Calculated properties

NiAg₂Cu₂Ir₂ [Cm] / MACE-MPA-0 (machine-learned potential) (remark: doubtful: the cell and its end members may not have kept one structure) / NiAg₂Cu₄–NiAg₂Ir₄ mixing energy (Cm endmembers as reference) 82.35 meV per atom